DFT (r2SCAN) gives FrBrCl (space group C2/m) (at 2 GPa) a static relative permittivity of 8.2.
DFT (LDA) predicts that Ir₃Ru (space group Pmmm) has a density of states within about 0.2 eV of the Fermi energy of 0.887 states/eV per atom and a mean carrier speed at the Fermi energy of 5.889 10⁵ m/s.
Hartree-Fock predicts that GeSc₂Te₄ (space group R3̄m) ((0001)-plane biaxial strain: +1%) has a calculated band gap of 5.82 eV.
DSH gives Zn₆Se₂TeS₃ (space group P1) a calculated band gap of 3.03 eV.